1. m-HfO₂, complex of a tungsten atom occupying a hafnium lattice site and a silicon atom occupying a hafnium lattice site (W_Hf–Si_Hf), charge +1, C1 symmetry: r2SCAN ⟨d(Si–O)⟩ over 3 O neighbors of the defect Si 1.662 Å, net spin magnetic moment 1 μB